DFT results

When Ca2MnGaS5 (Cmc21, #36) (for T = 300 K) is calculated with r2SCAN, the lattice contribution to the thermal conductivity parallel to a is 4.6 W m⁻¹ K⁻¹, the κ_lat (b axis) is 1.2 W m⁻¹ K⁻¹ and the LTC along the c-axis is 1.5 W m⁻¹ K⁻¹. We ran r2SCAN on Zn2Ge3O8 (C2/m, #12) (for T = 600 K) and found that its lattice contribution to the thermal conductivity parallel to a is 4.6 W m⁻¹ K⁻¹, its κ_lat (b axis) is 4.9 W m⁻¹ K⁻¹ and its LTC along the c-axis is 6.4 W m⁻¹ K⁻¹. When Sr3CuPtO6 (C2/c, #15) (for T = 600 K) is calculated with r2SCAN, the κ_lat is 2.7 W m⁻¹ K⁻¹, the lattice thermal conductivity κ_pure of isotopically pure material is 2.7 W m⁻¹ K⁻¹, the lattice thermal conductivity of a polycrystal with 100 nm grains is 2.3 W m⁻¹ K⁻¹, the thermal diffusivity due to phonons is 0.94 mm²/s, the constant-volume heat capacity is 2.84 MJ/(m³ K) and the heat-capacity-weighted anharmonic linewidth-to-frequency ratio in percent is 3.7. We ran r2SCAN+U on Ba2Co(BO3)2 (C2/m, #12) (for T = 300 K) and found that its lattice contribution to the thermal conductivity parallel to a is 2.7 W m⁻¹ K⁻¹, its κ_lat (b axis) is 2.9 W m⁻¹ K⁻¹ and its LTC along the c-axis is 2.0 W m⁻¹ K⁻¹. We ran r2SCAN on K3PuO4(OH)2·2H2O (P21/c) (at 300 K) and found that its lattice contribution to the thermal conductivity parallel to a is 1.0 W m⁻¹ K⁻¹, its κ_lat (b axis) is 0.96 W m⁻¹ K⁻¹ and its LTC along the c-axis is 1.1 W m⁻¹ K⁻¹. When L10 FePd (for T = 600 K) is calculated with r2SCAN (remark: metallic, and in good metals electrons carry most of the heat; by PBEsol, their part is 320 W/(m K) at 300 K; the lattice part leaves out scattering by electrons, so may be too high), the lattice contribution to the thermal conductivity parallel to a is 4.3 W m⁻¹ K⁻¹, the κ_lat (b axis) is 4.3 W m⁻¹ K⁻¹ and the LTC along the c-axis is 3.4 W m⁻¹ K⁻¹. We ran r2SCAN on Ba2Nb5O9 (P4/mmm, #123) (for T = 600 K) (remark: metallic, and in good metals electrons carry most of the heat; by r2SCAN, their part is 31 W/(m K) at 300 K; the lattice part leaves out scattering by electrons, so may be too high) and found that its lattice contribution to the thermal conductivity parallel to a is 5.5 W m⁻¹ K⁻¹, its κ_lat (b axis) is 5.5 W m⁻¹ K⁻¹ and its LTC along the c-axis is 2.9 W m⁻¹ K⁻¹. We ran r2SCAN+rVV10 on SiNF (Pmn21, #31) (for T = 600 K) and found that its κ_lat is 15 W m⁻¹ K⁻¹, its lattice thermal conductivity κ_pure of isotopically pure material is 16 W m⁻¹ K⁻¹, its lattice thermal conductivity of a polycrystal with 100 nm grains is 13 W m⁻¹ K⁻¹, its thermal diffusivity due to phonons is 4.9 mm²/s, its constant-volume heat capacity is 3.12 MJ/(m³ K) and its heat-capacity-weighted anharmonic linewidth-to-frequency ratio in percent is 1.9. We ran r2SCAN on Mg2ZnSb2 (Ibam, #72) (for T = 300 K) (remark: metallic, and in good metals electrons carry most of the heat; the lattice part leaves out scattering by electrons, so may be too high) and found that its κ_lat is 1.3 W m⁻¹ K⁻¹, its lattice thermal conductivity κ_pure of isotopically pure material is 1.3 W m⁻¹ K⁻¹, its lattice thermal conductivity of a polycrystal with 100 nm grains is 0.99 W m⁻¹ K⁻¹, its thermal diffusivity due to phonons is 0.80 mm²/s, its constant-volume heat capacity is 1.66 MJ/(m³ K) and its heat-capacity-weighted anharmonic linewidth-to-frequency ratio in percent is 7.0. We ran r2SCAN+U on Sr4CoTaO8 (Cmmm, #65) (for T = 300 K) and found that its κ_lat is 6.6 W m⁻¹ K⁻¹, its lattice thermal conductivity κ_pure of isotopically pure material is 6.6 W m⁻¹ K⁻¹, its lattice thermal conductivity of a polycrystal with 100 nm grains is 4.3 W m⁻¹ K⁻¹, its thermal diffusivity due to phonons is 2.6 mm²/s, its constant-volume heat capacity is 2.49 MJ/(m³ K) and its heat-capacity-weighted anharmonic linewidth-to-frequency ratio in percent is 1.8. We ran r2SCAN on ScWN3 (P21/m, #11) (for T = 300 K) and found that its lattice contribution to the thermal conductivity parallel to a is 9.4 W m⁻¹ K⁻¹, its κ_lat (b axis) is 19 W m⁻¹ K⁻¹ and its LTC along the c-axis is 7.0 W m⁻¹ K⁻¹. When La3BeInS7 (P63) (at 600 K) is calculated with r2SCAN, the κ_lat is 1.0 W m⁻¹ K⁻¹, the lattice thermal conductivity κ_pure of isotopically pure material is 1.0 W m⁻¹ K⁻¹, the lattice thermal conductivity of a polycrystal with 100 nm grains is 0.86 W m⁻¹ K⁻¹, the thermal diffusivity due to phonons is 0.60 mm²/s, the constant-volume heat capacity is 1.73 MJ/(m³ K) and the heat-capacity-weighted anharmonic linewidth-to-frequency ratio in percent is 5.8.